Compound  Symmetry  Functional  Result
TaNb2W5  I4/mmm  DFT-r2SCAN  mean Bader basin volume (Ta) 14.3 Å³; mean Bader basin volume (Nb) 14.1 Å³; mean Bader basin volume (W) 18.0 Å³
CrF3  P4/mbm  r2SCAN+U  mean Bader basin volume (Cr) 7.4 Å³; mean Bader basin volume (F) 14.2 Å³
C16H14N4  P2_1/c  r2SCAN+rVV10  mean Bader basin volume (C) 10.3 Å³; mean Bader basin volume (H) 6.5 Å³; mean Bader basin volume (N) 14.9 Å³
LaHfNi2  P4/mmm  DFT-r2SCAN  mean Bader basin volume (La) 22.4 Å³; mean Bader basin volume (Hf) 14.1 Å³; mean Bader basin volume (Ni) 19.0 Å³
Na2CoU2(C2O4)6·4H2O  P-1  r2SCAN+U  mean Bader basin volume (Na) 9.4 Å³; mean Bader basin volume (Co) 9.5 Å³; mean Bader basin volume (U) 15.7 Å³; mean Bader basin volume (H) 1.8 Å³; mean Bader basin volume (C) 4.9 Å³; mean Bader basin volume (O) 15.5 Å³
CaZn3O4  Cm  DFT-r2SCAN  mean Bader basin volume (Ca) 12.4 Å³; mean Bader basin volume (Zn) 11.3 Å³; mean Bader basin volume (O) 14.5 Å³
VMn6Ge  P4/mmm  DFT-r2SCAN  mean Bader basin volume (V) 12.6 Å³; mean Bader basin volume (Mn) 13.9 Å³; mean Bader basin volume (Ge) 19.3 Å³
LaGa6  P4/nbm  DFT-r2SCAN  mean Bader basin volume (La) 23.0 Å³; mean Bader basin volume (Ga) 19.9 Å³
Mg5RhAu6  Immm  DFT-r2SCAN  mean Bader basin volume (Mg) 5.5 Å³; mean Bader basin volume (Rh) 18.4 Å³; mean Bader basin volume (Au) 26.3 Å³
Lu2FeAl4Ge2  I4/mmm  DFT-r2SCAN  mean Bader basin volume (Lu) 15.6 Å³; mean Bader basin volume (Fe) 31.9 Å³; mean Bader basin volume (Al) 9.4 Å³; mean Bader basin volume (Ge) 29.6 Å³
Sr2LaPt  Amm2  DFT-r2SCAN  mean Bader basin volume (Sr) 37.4 Å³; mean Bader basin volume (La) 41.7 Å³; mean Bader basin volume (Pt) 41.7 Å³
Zr2Au3Al2  C2/m  DFT-r2SCAN  mean Bader basin volume (Zr) 15.8 Å³; mean Bader basin volume (Au) 25.2 Å³; mean Bader basin volume (Al) 9.9 Å³
Li  Im-3m  DFT-r2SCAN  mean Bader basin volume (Li) 5.0 Å³
TaS2  P6_3/mmc  r2SCAN+rVV10  mean Bader basin volume (Ta) 12.6 Å³; mean Bader basin volume (S) 25.7 Å³
BaAg2GaGe  P4/nmm  DFT-r2SCAN  mean Bader basin volume (Ba) 26.2 Å³; mean Bader basin volume (Ag) 22.9 Å³; mean Bader basin volume (Ga) 20.6 Å³; mean Bader basin volume (Ge) 23.3 Å³
Y6Pt5Cu  Immm  DFT-r2SCAN  mean Bader basin volume (Y) 14.7 Å³; mean Bader basin volume (Pt) 28.7 Å³; mean Bader basin volume (Cu) 21.4 Å³